{"formula": "asymmetric Σ75 CSL boundary (3 -4 0)/(2 -11 10) (52.2°) with N solute atoms in BCC W", "case": "lowest configuration found in the search, areal density 2.66 solute atoms/nm²", "xc": "DFT-PBEsol", "remark": "not checked against measurements", "segregation energy from its most stable site in bulk W (negative if bound) (mean per solute atom) [eV]": -2.72}